1. the reaction H2O2* → 2 OH* on Ir(111) precovered with 9.7 O per nm², 1.03 nm² cell: optB88-vdW//rev-vdW-DF2 (remark: the same calculation in rev-vdW-DF2 missed its lab check on clean surfaces' barriers; a structure isn't fully relaxed; the layer rearranges into a higher form than its reference, and a lower one may exist; the search may have missed a lower arrangement of the layer; any barrier to entering the layer is left out) ETS relative to the gas-phase reactant -0.21 eV
2. one Cs adatom on free-standing monolayer 1H-MoS2 carrying a columnar O double substitution of S, adatom at its binding site: r2SCAN+rVV10 atoms-in-molecules (AIM) charge on Cs 0.92 e, closest Cs–O distance 2.75 angstrom
3. GeSe (amorphous), one H2 molecule, at one cell's bottleneck, in a ring of 9 Ge and 4 Se atoms, centred 1.89 Å from the nearest atom of the undisturbed glass, closest contact H to Ge 2.56 Å: r2SCAN+rVV10 (remark: not checked against measurements; a learned potential made the glass; a lower path may be missing) energy barrier for permeation from the gas phase to the highest saddle point on the most favourable path through the glass 0.83 eV, energy barrier for diffusion along the easiest path through the glass (highest point minus lowest-energy site) 0.81 eV, permeation-barrier zero-point correction ΔE_ZPE 0.08 eV
4. a-Ga-Zn-O (cation ratio Ga:Zn = 2:1), O atom (bonded to 2 Ga and 1 Zn; 3.07 Å from the defect) at interstitial H (charge +1; as a hydroxyl; nearest metals Ga at 2.3 Å, Ga at 2.4 Å, Ga at 2.6 Å, Zn at 2.6 Å and Zn at 3.0 Å): r²SCAN (remark: not checked against measurements; a learned potential made the glass; without the cell's charged background, about 0.2 eV higher per unit of positive charge; with the core hole its sign may differ) O 1s binding energy shift without final-state effects, relative to the O average in the defect-free film 0.10 eV, O 1s BE shift (initial state only, same atom, defective minus pristine) -0.02 eV
5. ditungsten carbide (#162), antimony diffusing by the vacancy mechanism, W sublattice, paired with V_W, rich limits at the elemental references or the onset of spontaneous vacancy formation, other compounds not considered: RPBE on r2SCAN geometries (remark: the same calculation in r2SCAN missed its lab check; diffusion in real samples may be far faster) W-rich activation energy for diffusion via equilibrium vacancies 3.27 eV, C-rich activation energy for diffusion via equilibrium vacancies 3.22 eV
6. monoclinic hafnium oxide, barium replacing hafnium complexed with tungsten replacing hafnium, charge -2, spin 1, about C1 symmetry, nucleus: Hf with 7 O at 2.06 to 2.27 Å, 3.41 Å from the atom with the most spin: DD-PBE0 on HSE06 geometries spin-up minus spin-down electron count in the atom's Voronoi cell 0.004 electrons
7. In-Ga-Zn oxide (amorphous, 1:4:1 metal atomic ratio), O atom (bonded to 1 In, 1 Ga and 2 Zn; 3.53 Å from the defect) at interstitial H (charge -1; as a hydroxyl; nearest metals Ga at 2.4 Å, Zn at 2.4 Å, Ga at 2.5 Å, Ga at 2.5 Å and In at 2.8 Å): LAK on r2SCAN geometries (remark: such values missed their lab check; a learned potential made the glass; metals trap two of the electrons, and in HSE06 such forms are almost never as stable as charge +1) ¹⁷O quadrupolar coupling constant C_Q 4.06 MHz
8. 3C-gallium phosphide, lead replacing gallium: HSE (remark: spin-orbit coupling matters here, and is left out; this method missed its lab check) (+1/0) thermodynamic transition level above the valence band edge 1.68 eV, (+1/0) thermodynamic transition level below the conduction band edge 0.58 eV, (0/-1) thermodynamic transition level above the valence band edge 1.96 eV, (0/-1) thermodynamic transition level below the conduction band edge 0.30 eV
9. wurtzite gallium nitride, niobium replacing gallium, charge +1, spin 1/2, about C1 symmetry, nucleus: Ga with 4 N at 1.93 to 1.98 Å, 3.16 Å from the atom with the most spin: HSE nuclear quadrupole coupling constant (NQCC) of gallium-69 15.5 MHz, η 0.63, spin-up minus spin-down electron count in the atom's Voronoi cell 0.008 electrons, s contribution to the site's PAW-sphere spin magnetisation 0.004 electrons, p contribution to the site's PAW-sphere spin magnetisation 0.004 electrons, d-orbital spin population in the atom's PAW sphere 0.001 electrons
10. amorphous In-Zn oxide (In:Zn = 1:2), O atom (bonded to 1 In and 3 Zn; 3.16 Å from the defect) at an O vacancy (charge +2; the missing O was bonded to 5 Zn; nearest metals Zn at 2.0 Å, Zn at 2.1 Å, Zn at 2.1 Å, Zn at 2.5 Å and Zn at 2.5 Å): r²SCAN (remark: not checked against measurements; a learned potential made the glass; includes a lasting rearrangement of the glass; without the cell's charged background, about 0.2 eV higher per unit of positive charge; with the core hole its sign may differ) O 1s binding energy shift without final-state effects, relative to the O average in the defect-free film 0.00 eV, O 1s BE shift (initial state only, same atom, defective minus pristine) -0.29 eV
11. uncovered (111) face of aluminum, Si atom (in SiH3; bonded to 3 H, and to Al of the surface) of the adsorbed product of the step SiH3(NiPr2) → SiH3* + NiPr2*, θ = 0.91 nm⁻²: PBEsol ΔSCF on r2SCAN+rVV10 geometries (remark: its lab check passed, but had no case like this; the product may have lower forms) Si 2p3/2 core-level binding energy relative to EF (calibrated against one experimental peak) 99.49 eV
12. reaction Rh(CH2CHCHCH2)(Cp)* → Rh(Cp)* + CH2CHCHCH2* on Rh(211) precovered with 1.7 (Cp) per nm², slab cell with a surface area of 1.78 nm²: harmonic transition-state theory on RPBE//rev-vdW-DF2 (remark: the layer rearranges into a higher form than its reference, and a lower one may exist; the search may have missed a lower arrangement of the layer; may be too fast, as any rise to the separated fragments isn't counted; the reactant is unbound in this method, so this means little) log10 of the forward rate constant in s⁻¹ at 200 °C 8.7, log10 of the forward rate constant in s⁻¹ at 300 °C 9.4, log10 of the forward rate constant in s⁻¹ at 400 °C 10.0